{"formula": "In on amorphous Al2O3", "xc": "r2SCAN", "remark": "a learned potential made the glass; this method failed a lab check: effective work function on HfO₂", "effective work function of the metal on the dielectric [eV]": 3.87}
{"formula": "Pt(111)/HgCdO2(11-1)", "xc": "r2SCAN+rVV10 with HSE06 band edges", "remark": "this method failed a lab check: a barrier's change between two metals on one substrate", "Schottky barrier height for electrons [eV]": 0.335, "Schottky barrier height for holes [eV]": 1.52}
{"formula": "Ta4Co5Si3", "sg": "Amm2", "xc": "r2SCAN", "remark": "the magnetic order is undecided", "maximum on-site magnetic moment [μB]": 0.14, "magnetisation μ0M [T]": 0.06, "magnitude of the spin polarisation of the Fermi-level density of states [%]": 5, "energy of the lowest non-ferromagnetic order relative to the ferromagnetic state [meV per magnetic atom]": 3}
{"formula": "InSn2ON3(0001) surface", "sg": "R-3m", "xc": "r2SCAN", "remark": "may be polar", "specific surface energy [J/m2]": 1.64}
{"formula": "Y5C2Te3", "sg": "P6_3/mmc", "xc": "r2SCAN+rVV10", "weight gain in the first step of magnesium uptake [%]": 5.7}
{"formula": "V5B6", "sg": "Pmma", "xc": "r2SCAN", "density ρ [g/cc]": 5.59, "energy relative to competing phases [meV atom⁻¹]": 9, "cohesive energy Ec [eV/atom]": 6.39, "DOS(EF) [per eV per atom]": 0.33}
{"formula": "F-43m AlP(110) on I41/amd SrCu2O2(100)", "xc": "r2SCAN+rVV10 with HSE06 band edges", "valence-band offset (AlP minus SrCu2O2) [eV]": 0.377, "conduction-band offset (AlP minus SrCu2O2) [eV]": -0.451}
{"formula": "ScN(100)/NaScO2(10-14) stack", "xc": "r2SCAN+rVV10", "work per unit area to separate the interface into two free surfaces [J/m2]": 2.41, "minimum atom–atom distance between film and substrate [angstrom]": 2.17, "interface dipole barrier [eV]": 1.05}
{"formula": "GdSi on InAlAs2(001)", "xc": "r2SCAN with HSE06 band edges", "remark": "this method failed a lab check: a barrier's change between two contacts on one III–V crystal; this method failed a lab check: a barrier's change between two nitrides or other such compounds on Si or Ge; 4f levels left out", "Schottky barrier height for electrons [eV]": 0.253, "Schottky barrier height for holes [eV]": 1.11}
{"formula": "Al2Si8C9O", "sg": "P21", "xc": "r2SCAN+rVV10", "density ρ [g/cc]": 3.19, "energy relative to competing phases [meV atom⁻¹]": 54, "cohesive energy Ec [eV/atom]": 6.43}
{"formula": "Fm-3m PbS(100) on Fm-3m GeTe(100), fit 2", "xc": "r2SCAN+rVV10 with HSE06 band edges", "valence-band offset (PbS minus GeTe) [eV]": -0.653, "conduction-band offset (PbS minus GeTe) [eV]": -0.491}
{"formula": "PbHfO4", "sg": "Pnc2", "xc": "HSE06", "theoretical direct band gap [eV]": 2.82}